Cmcm CaAg(001) on P63mc CdSe(10-10)
functional: r2SCAN+rVV10
minimum atom–atom distance between film and substrate: 2.70 Å
interfacial dipole energy: -1.28 eV

fcc Co(110)/LaYO3(001) interface
functional: r2SCAN+rVV10
minimum atom–atom distance between film and substrate: 1.99 Å

P-6m2 MoP(10-10) on I-43d Bi4Ge3O12(100)
functional: r2SCAN+rVV10
minimum atom–atom distance between film and substrate: 1.65 Å
interfacial dipole energy: 0.25 eV

film of ZnSe(110) on AlP(110)
functional: r2SCAN+rVV10 with HSE06 band edges
remark: this method missed its lab check
conduction band offset of ZnSe with respect to AlP: 0.11 eV

SrF2(111)/Rh(111) interface
functional: r2SCAN+rVV10
remark: this method missed its lab check
film ε∞,zz (z along the surface normal): 2.18

InAs(110)/Lu2O3(110) interface
functional: r2SCAN+rVV10
interfacial work of separation: 0.69 J/m^2
minimum atom–atom distance between film and substrate: 2.18 Å
interfacial dipole energy: 1.61 eV

interface of KNbO3 with SrHf0.25Sn0.75O3, coherently strained to (001)-oriented KNbO3
functional: a dielectric-dependent hybrid+SOC
remark: this method failed a lab check: barrier for electrons
conduction band offset of SrHf0.25Sn0.75O3 with respect to KNbO3: 1.940 eV

Hf3Si2 on Si(111), with segregated In
functional: r2SCAN
interface energy per unit area: 1.05 J/m^2

PtTe2/PtSeTe vdW heterojunction
functional: HSE06 with r2SCAN's spin-orbit shift
calculated band gap of PtSeTe: 1.131 eV
calculated band gap of PtTe2: 0.646 eV

film of AgInS2(103) on AgAlS2(103)
functional: r2SCAN+rVV10 with dielectric-dependent hybrid r2SCAN band edges
remark: not checked against measurements
valence band offset of AgInS2 with respect to AgAlS2: 0.50 eV
conduction band offset of AgInS2 with respect to AgAlS2: -1.54 eV

P-4m2 AlGaAs2(100) [zincblende (110)] on F-43m GaAs(110)
functional: r2SCAN+rVV10
interfacial work of separation: 1.86 J/m^2
d_min across the interface: 2.45 Å
dipole at the interface: -0.06 eV

interstitial H at the TiSi(101)/Si(001) interface, at a coverage of 0.84 × 10¹⁴ atoms cm⁻²
functional: r2SCAN
remark: an idealized interface; this method failed its lab check
segregation energy from bulk Si: -1.47 eV
bulk-to-interface segregation energy ΔE_seg (TiSi bulk reference): 0.00 eV
change in n-type Schottky barrier height (doped − undoped): -0.02 eV